Calculated properties

| formula | space group | method | remark | result |
|---|---|---|---|---|
| AuCoCuSe3 | P-3m1 | r2SCAN+rVV10 | - | density ρ 7.93 g/cm3; E_hull (compound itself excluded from the hull) 63 meV atom⁻¹; E_coh per atom 3.71 eV per atom; Fermi-level density of states 0.36 per eV per atom |
| Mn3Nb2Si | P6_3/mmc | DFT (r2SCAN) | the magnetic order is undecided | net magnetization 0.0 Bohr magnetons per atom |
| B2MoO6Sc | C2/c | DFT (r2SCAN) | - | energy gain of the most stable altermagnetic configuration over the lowest non-altermagnetic one -0.6 meV per magnetic atom |
| MnTe2Ti | Pmna | r2SCAN+rVV10 | - | maximum local magnetic moment 3.73 Bohr magnetons; saturation magnetisation μ_0M_s 0.00 T; Fermi-level spin polarization magnitude 0.00 %; min(E_non-FM) − EFM -5 meV per magnetic atom |